Simulation summary

## tetragonal Ba$_{2}$FeTaO$_{6}$ in P4/mmm, P4/mmm site ordering, fraction of unlike pairs = 33%
mBEEF results
calculated energy band gap: 0.00 eV

## CdHgZn2Te4 in Pm, -2.4% biaxial strain in the (001) plane
HSE results
calculated energy band gap: 1.29 eV

## trigonal Ag$_{3}$HfRh$_{8}$ in P3m1
HSE results
calculated energy band gap: 0.00 eV

## orthorhombic Cu$_{2}$InSn in Pmmn, geometry optimized from Pmmn
HSE results
calculated energy band gap: 0.00 eV

## monoclinic TaNbI$_{6}$Br$_{2}$ in C2, +1.5% [010] uniaxial strain, lateral dimensions fixed
HSE06+D3 results
calculated energy band gap: 1.11 eV

## rhombohedral BaRa$_{2}$Sc$_{3}$Si$_{3}$H$_{3}$ in R3
HSE results
calculated energy band gap: 1.44 eV

## monoclinic CsNa$_{2}$TaSe$_{3}$O in Cm, under 2 GPa pressure
RS-DDH results
calculated energy band gap: 4.19 eV

## tetragonal CuCoSe$_{2}$ in P-4m2, at the lattice parameters of MnCoSe$_{2}$
HSE results
calculated energy band gap: 0.00 eV

## Ti6C3N in C2
HSE results
calculated energy band gap: 0.00 eV

## V4N in Pm-3m, -0.5% biaxial strain in the (110) plane
HSE results
calculated energy band gap: 0.00 eV

## tetragonal ZrTiSn$_{2}$Se$_{2}$ in P4mm
HSE results
calculated energy band gap: 0.00 eV

## tetragonal BaCuPO$_{4}$ in I-4
r2SCAN0 results
calculated energy band gap: 4.13 eV